Simulation summary

crystal	space group	theory	ΔHf [eV/atom]
monoclinic Lu2O5Zr	C2/c	r²SCAN	-3.8
tetragonal O2Sm2Te	I4/mmm	r²SCAN	-3.2
cubic Co3Mn5	Im-3m	r²SCAN	-0.1
orthorhombic Se5Ti	Cmcm	vdW-DF3-opt2	-0.6
tetragonal ErO4Pa	P4/mmm	r²SCAN	-4.1
hexagonal BGd3O9W	P6_3	r²SCAN	-3.3
orthorhombic AlCeCu2Ni2	Cmmm	r²SCAN	-0.3
tetragonal perovskite Br2CsIPb	P4/mbm	r2SCAN+rVV10	-1.4
trigonal GeSSb4Te6	P-3m1	HSE06+D3	-0.1
cubic Cu7Zn16Zr6	Fm-3m	GGA-PBEsol	-0.3
monoclinic AsS2Sb2	C2/m	r2SCAN+rVV10	-0.2
monoclinic Ag2CdSeSiTe3	Cm	r²SCAN	-0.3
orthorhombic SiTi3	Cmcm	r²SCAN	-0.5
Pr3Pd6Sb5	Pmmn	r²SCAN	-1.0
tetragonal As2Cr3O2Sr2	I4/mmm	r²SCAN	-1.6
orthorhombic Ba2CuS3	Pnma	r²SCAN	-1.7
hexagonal AgLa3S7Si	P6_3	r2SCAN+rVV10	-1.9
Ag2ZnP2S6	C2/c	HSE06+D3	-0.4
monoclinic O6Se2Th	P2_1/c	r²SCAN	-2.0
hexagonal InPd2Sr	P6_3/mmc	r2SCAN+rVV10	-0.7
tetragonal CaKSb	P4/nmm	r²SCAN	-1.0
cubic P27YZr26	Fm-3m	r²SCAN	-1.5
orthorhombic Dy3GaSe2	Immm	r²SCAN	-1.7
triclinic CuNi7O48Ta16	P-1	r2SCAN+U	-2.8